Calculated properties

| crystal | symmetry | functional | result |
|---|---|---|---|
| K2ZnMnF6 | Fm-3m, no. 225 | r²SCAN+U | splitting between the top valence band and the next same-spin band 0.32 eV |
| Na3Ca2TaO6 | Fddd, no. 70 | r²SCAN shifted to the HSE06 gap | direct absorption onset at α = 1 μm⁻¹ 6.21 eV; calculated energy difference ΔE (absorption onset minus band gap) 0.27 eV; direct absorption onset at α = 10 μm⁻¹ 6.42 eV; direct absorption coefficient at 589 nm 0.00 per μm; ideal solar cell efficiency for a 0.5 μm thick absorber with direct absorption only 0.0 % |
| Rh4Ir3Zn | C2/m, no. 12 | DFT-r2SCAN | Re(ε) at 633 nm -31; imaginary part of the dielectric function at 633 nm 44 |
| Ba3ZnGa3 | C2/m | DFT-r2SCAN | mean Bader effective charge Q_B of Ba 1.11 e; mean Bader effective charge Q_B of Zn -0.50 e; mean Bader effective charge Q_B of Ga -0.95 e |